GaAl7N8 in Cm, K on Al's site, an ordered alloy, on the 2a site with 4 N neighbours at a mean 1.90 Å by r²SCAN → r_min(K–N), charge state q = -1 2.28 Å, K off-site displacement, q = -1 0.20 Å, r_min(K–N), charge state q = -2 2.37 Å, K off-site displacement, q = -2 0.13 Å